{"compound": "layered hexagonal polymorph of Al0.67Sc0.33N (kept unbuckled) with beryllium on 12.5% of the metal sites and 4.17% of the nitrogen sites vacant for charge balance", "system": "0 GPa, Al26Sc16Be6N46 quasirandom supercell, single configuration", "method": "r2SCAN+rVV10", "mean Bader charge of Al [e]": 2.50, "mean Bader charge of Sc [e]": 1.87, "mean Bader charge of Be [e]": 1.73, "mean Bader charge of N [e]": -2.29}
{"compound": "NaCl-type AlN with 8.33% Mg and 8.33% Ti substitution on the cation sublattice", "system": "0 GPa, Al40Mg4Ti4N48 quasirandom supercell, single configuration", "method": "r2SCAN+rVV10", "mean Bader charge of Al [e]": 2.54, "mean Bader charge of Ti [e]": 2.11, "mean Bader charge of Mg [e]": 1.71, "mean Bader charge of N [e]": -2.44}
{"compound": "Mg-Zr co-doped wurtzite AlN with 8.33% Mg and 8.33% Zr on the cation sites", "system": "(0001) growth plane, -2% biaxial strain, disorder represented by a single quasi-random Al40Mg4Zr4N48 supercell", "method": "r2SCAN+rVV10", "mean Bader charge of Al [e]": 2.50, "mean Bader charge of Mg [e]": 1.69, "mean Bader charge of Zr [e]": 2.28, "mean Bader charge of N [e]": -2.41}
{"compound": "AlN:Cr (41.7 cat%), layered hexagonal structure with the layers fixed flat", "system": "0 GPa, Al28Cr20N48 quasirandom supercell, single configuration", "method": "r2SCAN+rVV10", "remark": "an electronic state is unsure", "mean Bader charge of Al [e]": 2.52, "mean Bader charge of Cr [e]": 1.58, "mean Bader charge of N [e]": -2.13}
{"compound": "Y-doped wurtzite Al0.67Sc0.33N with Y on 4.17% of cation sites", "system": "0 GPa, Al30Sc16Y2N48 quasirandom supercell, single configuration", "method": "r2SCAN+rVV10", "mean Bader charge of Al [e]": 2.49, "mean Bader charge of Sc [e]": 1.88, "mean Bader charge of Y [e]": 1.97, "mean Bader charge of N [e]": -2.27}
{"compound": "wurtzite Al0.67Sc0.33N alloyed with Hf at 2.08% of the metal sites and C at 2.08% of the non-metal sites", "system": "0 GPa, Al31Sc16HfCN47 quasirandom supercell, single configuration", "method": "r2SCAN+rVV10", "mean Bader charge of Al [e]": 2.49, "mean Bader charge of Sc [e]": 1.88, "mean Bader charge of Hf [e]": 2.29, "mean Bader charge of N [e]": -2.27, "mean Bader charge of C [e]": -3.01}
{"compound": "Zn-Zr co-doped wurtzite AlN with 16.7% Zn and 16.7% Zr on the cation sites", "system": "0 GPa, Al32Zn8Zr8N48 quasirandom supercell, single configuration", "method": "r2SCAN+rVV10", "mean Bader charge of Al [e]": 2.50, "mean Bader charge of Zn [e]": 1.09, "mean Bader charge of Zr [e]": 2.29, "mean Bader charge of N [e]": -2.23}
{"compound": "tetragonal (P42/nmc) Hf0.5Zr0.5O2 co-doped with Al on 6.25% and Sc on 6.25% of the cation sites, with compensating vacancies on 3.12% of the O sites", "system": "0 GPa, Hf14Zr14Al2Sc2O62 quasirandom supercell, single configuration", "method": "r2SCAN+rVV10", "remark": "the tetragonal cell is distorted, and is tetragonal only on average", "mean Bader charge of Al [e]": 2.58, "mean Bader charge of Hf [e]": 2.73, "mean Bader charge of Zr [e]": 2.69, "mean Bader charge of Sc [e]": 2.12, "mean Bader charge of O [e]": -1.38}